Calculations on Y on Ca's site next to interstitial H in CaF2 (Fm-3m) (charge 0, C4v symmetry, local vibrational mode: the highest of 3, mainly a stretch of Y-H) with DFT (r2SCAN) yield a share of the mode's kinetic energy (on the defect's H) of 0.97 and an angle of the motion from a ⟨100⟩ direction (for the defect's H) of 2 degrees.

Calculations on B on the Si site adjacent to Ti on the Hf site (B_Si–Ti_Hf) in HfSiO₄ (I4₁/amd) (charge -1, C2v symmetry, local vibrational mode: the highest of 4, in a phonon gap) with DFT (r2SCAN) yield a share of the mode's kinetic energy (on the defect's B) of 0.56, a share of the mode's kinetic energy (on an O 1.48 Å from the defect's B, the higher in share of 2 such) of 0.06, a share of the mode's kinetic energy (on an O 1.48 Å from the defect's B, the lower in share of 2 such) of 0.06 and an angle of the motion from the c axis (for the defect's B) of 90 degrees.

With DFT (r2SCAN), we obtain for C on the O site adjacent to Ga on the Zr site (C_O–Ga_Zr) in monoclinic ZrO₂ (P2₁/c) (charge +1, at a 3-fold site of O, C1 symmetry, local vibrational mode: the 2nd highest of 2, an asymmetric O-C-O stretch) (remark: the structure may be metastable in r2SCAN) a share of the mode's kinetic energy (on the defect's C) of 0.53, a share of the mode's kinetic energy (on an O 1.43 Å from the defect's C, the higher in share of 2 such) of 0.28 and a share of the mode's kinetic energy (on an O 1.43 Å from the defect's C, the lower in share of 2 such) of 0.10.

With DFT (r2SCAN), we obtain for La on the Hf site adjacent to N on the O site (La_Hf–N_O) in ferroelectric orthorhombic HfO₂ (charge +1, at a 3-fold site of O, C1 symmetry, local vibrational mode: the only one, mainly a stretch of O-N) a share of the mode's kinetic energy (on the defect's N) of 0.54 and a share of the mode's kinetic energy (on an O 1.39 Å from the defect's N) of 0.45.

With DFT (r2SCAN), we obtain for Al on Ga's site next to interstitial N in wurtzite GaN (P63mc) (charge 0, C1 symmetry, local vibrational mode: the 5th highest of 6, in a phonon gap) a share of the mode's kinetic energy (on the defect's Al) of 0.48, a share of the mode's kinetic energy (on an N 1.87 Å from the defect's Al) of 0.10, a share of the mode's kinetic energy (on a nearby Ga) of 0.07, a share of the mode's kinetic energy (on an N 1.90 Å from the defect's Al) of 0.03, a share of the mode's kinetic energy (on the defect's N) of 0.02 and an angle of the motion from the c axis (for the defect's Al) of 83 degrees.

With DFT (r2SCAN), we obtain for P on the In site adjacent to Sn on the In site (P_In–Sn_In) in InP (charge +1, Cs symmetry, local vibrational mode: the 2nd highest of 11) a share of the mode's kinetic energy (on the defect's P) of 0.52, a share of the mode's kinetic energy (on a P 2.26 Å from the defect's P, the highest in share of 3 such) of 0.25, a share of the mode's kinetic energy (on a P 2.26 Å from the defect's P, the 2nd highest in share of 3 such) of 0.15, a share of the mode's kinetic energy (on a P 2.26 Å from the defect's P, the 3rd highest in share of 3 such) of 0.05 and an angle of the motion from a ⟨110⟩ direction (for the defect's P) of 14 degrees.

Calculations on C on the Al site adjacent to La on the Al site (C_Al–La_Al) in α-Al₂O₃ (R-3c) (charge -1, C1 symmetry, local vibrational mode: the 2nd highest of 2, an asymmetric O-C-O stretch) with DFT (r2SCAN) yield a share of the mode's kinetic energy (on the defect's C) of 0.54, a share of the mode's kinetic energy (on an O 1.35 Å from the defect's C) of 0.17, a share of the mode's kinetic energy (on an O 1.36 Å from the defect's C) of 0.12 and an angle of the motion from the c axis (for the defect's C) of 89 degrees.

With DFT (r2SCAN), we obtain for substitutional Al adjacent to substitutional C (Al_Ge–C_Ge) in Ge (at the measured lattice, charge -1, C3v symmetry, local vibrational mode: the 2nd highest of 4, 2-fold degenerate) a share of the mode's kinetic energy (on the defect's C) of 0.93.

With DFT (r2SCAN), we obtain for N on the O site adjacent to N on the O site (N_O–N_O) in ordered Hf₀.₅Zr₀.₅O₂ (Pc) (polar orthorhombic phase, Hf and Zr in alternate (001) planes, charge +3, at a 3-fold site of O and a 4-fold site of O, C1 symmetry, local vibrational mode: the only one, mainly a stretch of N-N) a share of the mode's kinetic energy (on one of the defect's two N) of 0.52 and a share of the mode's kinetic energy (on the other of the defect's two N) of 0.48.

Calculations on C on the As site adjacent to a vacant As site (C_As–Va_As) in GaAs (charge 0, C1 symmetry, local vibrational mode: the 3rd highest of 3, mainly a stretch of Ga-C) with DFT (r2SCAN) yield a share of the mode's kinetic energy (on the defect's C) of 0.93, a share of the mode's kinetic energy (on a Ga 2.08 Å from the defect's C) of 0.04 and an angle of the motion from a ⟨111⟩ direction (for the defect's C) of 10 degrees.

Calculations on C on the N site adjacent to a H interstitial (C_N–Hᵢ) in AlN (charge +4, C1 symmetry, local vibrational mode: the highest of 4, mainly a stretch of C-H) with DFT (r2SCAN) (remark: the structure may be metastable in r2SCAN) yield a share of the mode's kinetic energy (on the defect's H) of 0.93, a share of the mode's kinetic energy (on the defect's C) of 0.07 and an angle of the motion from the c axis (for the defect's H) of 82 degrees.

Calculations on Ca on Y's site next to N on O's site in cubic Y2O3 (Ia-3) (charge +3, C1 symmetry, local vibrational mode: the highest of 3) with DFT (r2SCAN) yield a share of the mode's kinetic energy (on the defect's N) of 0.59, a share of the mode's kinetic energy (on an O 1.36 Å from the defect's N) of 0.27, a share of the mode's kinetic energy (on an O 1.39 Å from the defect's N) of 0.14 and an angle of the motion from a ⟨110⟩ direction (for the defect's N) of 18 degrees.

With DFT (r2SCAN), we obtain for Li on the Ga site adjacent to Si on the Ga site (Li_Ga–Si_Ga) in monoclinic Ga₂O₃ (charge +1, at a 4-fold site of Ga, C1 symmetry, local vibrational mode: the 2nd highest of 3, mainly a stretch of O-Si) (remark: may lie within the host's longitudinal optical band) a share of the mode's kinetic energy (on an O 1.66 Å from the defect's Si) of 0.43, a share of the mode's kinetic energy (on the defect's Si) of 0.32 and a share of the mode's kinetic energy (on an O 1.68 Å from the defect's Si) of 0.07.

With DFT (r2SCAN), we obtain for S on the O site adjacent to a vacant Zn site (S_O–Va_Zn) in ZnO (charge -2, Cs symmetry, local vibrational mode: the 4th highest of 4 found about its light atoms, in a phonon gap) a share of the mode's kinetic energy (on the defect's S) of 0.20, a share of the mode's kinetic energy (on a nearby Zn, the highest in share of 4 such) of 0.09, a share of the mode's kinetic energy (on a nearby Zn, the 2nd highest in share of 4 such) of 0.09, a share of the mode's kinetic energy (on a Zn 2.26 Å from the defect's S) of 0.08, a share of the mode's kinetic energy (on a nearby Zn, the 3rd highest in share of 4 such) of 0.08 and a share of the mode's kinetic energy (on a nearby O) of 0.07.

Calculations on Al on the Zn site adjacent to N on the Se site (Al_Zn–N_Se) in ZnSe (charge 0, C3v symmetry, local vibrational mode: the 4th highest of 4, 2-fold degenerate) with DFT (r2SCAN) yield a share of the mode's kinetic energy (on the defect's Al) of 0.81, a share of the mode's kinetic energy (on a Se 2.49 Å from the defect's Al, the highest in share of 3 such) of 0.04, a share of the mode's kinetic energy (on a Se 2.49 Å from the defect's Al, the 2nd highest in share of 3 such) of 0.04 and a share of the mode's kinetic energy (on a Se 2.49 Å from the defect's Al, the 3rd highest in share of 3 such) of 0.04.

With DFT (r2SCAN), we obtain for N on P's site next to S on P's site in zinc-blende GaP (F-43m) (charge +1, Cs symmetry, local vibrational mode: the highest of 3) a share of the mode's kinetic energy (on the defect's N) of 0.92, a share of the mode's kinetic energy (on a Ga 2.02 Å from the defect's N) of 0.04 and an angle of the motion from a ⟨111⟩ direction (for the defect's N) of 16 degrees.

Calculations on N on the Se site adjacent to N on the Se site (N_Se–N_Se) in 2H-WSe₂ (2H polytype, at the measured lattice, charge 0, Cs symmetry, local vibrational mode: the 7th highest of 8, mostly of atoms other than the defect's N and N, in a phonon gap) with DFT (r2SCAN) yield a share of the mode's kinetic energy (on a W 2.02 Å from the defect's N, the 3rd highest in share of 3 such) of 0.06.